According to BEEF-vdW, TaRe2S5Se (P3m1) has a DOS near EF (about ±0.2 eV) of 0.788 states/eV per atom, a DOS spin polarization near EF of 22.01 % and a largest on-site spin moment of 0.535 Bohr magnetons. At the vdW-DF-cx level, MgSn3 (Pm-3m) (remark: doubtful) shows a DOS near EF (about ±0.2 eV) of 0.507 states/eV per atom and a mean carrier speed at the Fermi energy of 7.969 10⁵ m/s. According to r2SCAN meta-GGA, In4AsSb3 (R3m) (on the lattice of In4PSb3) has a DOS near EF (about ±0.2 eV) of 0.031 states/eV per atom. According to r2SCAN+SOC, Ga3Al2N3P2 (R3m) has a DOS near EF (about ±0.2 eV) of 0.056 states/eV per atom. According to DFT-LDA, YZrSb2 (R-3m) has a DOS near EF (about ±0.2 eV) of 0.525 states/eV per atom and a mean carrier speed at the Fermi energy of 4.873 10⁵ m/s. According to DFT (PBEsol), CuGeBi (P3m1) has a DOS near EF (about ±0.2 eV) of 0.363 states/eV per atom and a mean carrier speed at the Fermi energy of 9.538 10⁵ m/s. According to HSE06 hybrid DFT, CaAlGa3 (I-4m2) has a DOS near EF (about ±0.2 eV) of 0.188 states/eV per atom. At the r2SCAN meta-GGA level, TiMo3 (Fm-3m) shows a DOS near EF (about ±0.2 eV) of 0.783 states/eV per atom, a mean carrier speed at the Fermi energy of 5.690 10⁵ m/s, a polycrystalline shear modulus in the Voigt-Reuss-Hill approximation of 66.20 GPa, an E_Hill of 181.2 GPa, a c11 of 372.6 GPa and a c12 of 159.0 GPa. At the HSE06 hybrid DFT level, TaCu (P-6m2) (on the lattice of TaAl) shows a DOS near EF (about ±0.2 eV) of 0.474 states/eV per atom and a mean carrier speed at the Fermi energy of 5.365 10⁵ m/s. At the r2SCAN meta-GGA level, WMo5 (C2/m) (remark: doubtful: the average over energy may be far from the value at the Fermi level itself, and can even change the other way) shows a DOS near EF (about ±0.2 eV) of 0.535 states/eV per atom. According to HSE06 hybrid DFT, ZrRhNiCu (Pmmm) has a DOS near EF (about ±0.2 eV) of 0.210 states/eV per atom and a mean carrier speed at the Fermi energy of 3.920 10⁵ m/s. At the DFT-LDA level, GaB2NSb2 (P3m1) shows a DOS near EF (about ±0.2 eV) of 0.081 states/eV per atom.